1. Pb3SnS8 [P422]: SOGGA (remark: doubtful: it includes the strain energy of another functional's geometry) enthalpy of mixing ΔH_mix from the I4/mcm end members PbS2 and SnS2 0.845 meV per atom